Crystal; Space group; System; Method; Calculated band gap [eV]; experiment
tetragonal CuGe₂Zn₃O₆; P4mm, no. 99; on the lattice of CuGe2Sn3O6; PBE; 0.0; -
monoclinic PdPt₂Co₃O₆; C2/m, no. 12; -; PBEsol; 0.0; -
zinc-blende ZnS; F-43m; -; HSE06@PBE; 3.3; band gap = 3.6 eV (sphalerite, at Γ)
K2NaCl3; P-3m1; -0.75% biaxial strain in the (0001) plane; GW (G₀W₀@LDA); 8.1; -